{"compound": "K2SH2Se", "space_group": "Pm, no. 6", "method": "r2SCAN shifted to the HSE06 gap", "direct optical absorption onset E_onset at 1 μm⁻¹ [eV]": 4.07, "calculated optical absorption onset relative to Eg [eV]": 0.02, "direct optical absorption onset E_onset at 10 μm⁻¹ [eV]": 5.06, "direct absorption coefficient at 589 nm [per μm]": 0.00, "photovoltaic efficiency limit of a 0.5 μm film from direct optical transitions [%]": 0.0}
{"compound": "CdMnPuO6", "space_group": "P-31c", "method": "r2SCAN+U", "saturation magnetization [T]": 0.51}
{"compound": "PbCuCmSe3", "space_group": "Cmcm, no. 63", "method": "r2SCAN+rVV10 shifted to the HSE06 gap", "long-wavelength index of refraction": 3.12, "high-frequency dielectric constant": 9.73, "index of refraction at 589 nm": 3.66, "Δn (long-wavelength limit)": 0.201, "birefringence at 589 nm": 0.343, "direct optical absorption onset E_onset at 1 μm⁻¹ [eV]": 2.20}
{"compound": "Na3HoI6", "space_group": "C2", "method": "r2SCAN+rVV10 shifted to the HSE06 gap", "remark": "4f levels left out", "direct optical absorption onset E_onset at 1 μm⁻¹ [eV]": 4.57, "calculated optical absorption onset relative to Eg [eV]": 0.22, "direct optical absorption onset E_onset at 10 μm⁻¹ [eV]": 4.71, "direct absorption coefficient at 589 nm [per μm]": 0.00, "photovoltaic efficiency limit of a 0.5 μm film from direct optical transitions [%]": 0.0}
{"compound": "Zn2CuK3F9", "space_group": "C2/m, no. 12", "method": "r2SCAN+U", "magnetic moment per atom [μB per atom]": 0.0}
{"compound": "Bi4AuRh", "space_group": "P4/mmm, no. 123", "method": "r2SCAN+rVV10", "Vzz(Rh) [×10²¹ V/m²]": -1.17, "EFG asymmetry parameter η at the Rh site": 0.00, "Vzz(Bi) [×10²¹ V/m²]": 22.1, "EFG asymmetry parameter η at the Bi site": 0.70, "absolute value of eQV_zz/h at the bismuth nucleus [MHz]": 225, "highest Bi NQR frequency [MHz]": 36.0}
{"compound": "SnAuP2", "space_group": "C2/m, no. 12", "method": "r2SCAN meta-GGA", "bulk modulus K [GPa]": 72}
{"compound": "LuKSe2", "space_group": "R-3m, no. 166", "method": "r2SCAN+rVV10", "formation enthalpy [eV/atom]": -2.0}